First-principles data

Ba₂GaSi₅In₂ (space group Amm2); WC (remark: doubtful: it includes the strain energy of another functional's geometry); formation energy: -0.25 eV/atom
Sr4N2ClI (space group R-3m); PBEsol; formation energy: -1.39 eV/atom
CdLi₂SiSeSTe₂ (space group Cm); r²SCAN; formation energy: -0.82 eV/atom
Mn₃Nb₂Sc (space group P4/mmm); MS-PBEl (remark: doubtful: it relaxed to a cell whose proportions differ from the given one's by over 8%); formation energy: 0.02 eV/atom
PtSnV₂S₈ (space group P3m1); optB88-vdW (remark: doubtful: it includes the strain energy of another functional's geometry); formation energy: -0.72 eV/atom
Au₂LaCa (space group Fm3̄m); SevenNet-0 (machine-learned potential); formation energy: -0.83 eV/atom
Al₃CoAg₂ (space group P4/mmm); r²SCAN+rVV10; formation energy: -0.19 eV/atom
Al₄Ga₂P₃Sb₃ (space group P4̄m2); r²SCAN; formation energy: -0.38 eV/atom
Sr2ZnN2 (space group C2/m); r²SCAN; formation energy: -0.61 eV/atom
InAuTeSe (space group P1); r²SCAN; formation energy: -0.34 eV/atom
TaNbS2 (space group P-31m); optPBE-vdW; formation energy: -0.91 eV/atom
Zn₅S₃Te₂ (space group I4̄m2); revTPSS (remark: doubtful: it includes the strain energy of another functional's geometry); formation energy: -0.54 eV/atom
SbAsTe₃ (space group C2/m); r²SCAN+rVV10 (remark: doubtful: it includes the strain energy of another functional's geometry); formation energy: -0.05 eV/atom
Zn₂InZr (space group P4/mmm); r²SCAN; formation energy: -0.36 eV/atom
AlZnMg (space group F4̄3m); r²SCAN; formation energy: -0.01 eV/atom
SrN₃Cl (space group P2₁/m); BEEF-vdW; formation energy: -0.95 eV/atom
V₂Zr₂C₃Si (space group Imm2); BEEF-vdW (remark: doubtful: it includes the strain energy of another functional's geometry); formation energy: -0.22 eV/atom
SnSb₂O₆ (space group C2/c); vdW-DF-cx (remark: doubtful: it includes the strain energy of another functional's geometry); formation energy: -1.31 eV/atom
Sb₄Se₄I₃Cl (space group Cm); rVV10; formation energy: -0.51 eV/atom
Y₂InSc₃N₆ (space group P3m1); PBEsol; formation energy: -1.57 eV/atom
Ag₃HfS₄ (space group P4̄3m); mBEEF; formation energy: -0.63 eV/atom
AuOCl (space group P1̄); HSE06+D3(BJ); formation energy: 0.11 eV/atom
CuSrGe (space group P6₃/mmc); PET-MAD-S 1.6 (machine-learned potential); formation energy: -0.49 eV/atom
SbInSe₂ (space group R3̄m); PBEsol; formation energy: -0.30 eV/atom
MgCdZnS3 (space group P3m1); PBEsol; formation energy: -0.93 eV/atom
AlNb₂C (space group R3̄m); HSE06; formation energy: -0.56 eV/atom
CaSr₃S₂O₂ (space group Cmmm); AM05; formation energy: -2.36 eV/atom
CdAgCa₂ (space group P4/mmm); optB88-vdW; formation energy: -0.38 eV/atom
Al₂AsPSe₆Te₂ (space group P1); vdW-DF-cx (remark: doubtful: it includes the strain energy of another functional's geometry); formation energy: -0.23 eV/atom
AlGaAg₂Se₄ (space group I4̄); PBEsol; formation energy: -0.49 eV/atom
Cu₂ScMg (space group Fm3̄m); OFR2; formation energy: -0.20 eV/atom
SnPdNi₂ (space group Cmcm); r²SCAN; formation energy: -0.20 eV/atom